Computed values

Formula	Space group	Method	Remark	Energy of mixing from Cu and Co in the Fm-3m structure [meV/atom]
CoCu	P4/mmm	PBE	doubtful: it includes the strain energy of another functional's geometry	163.8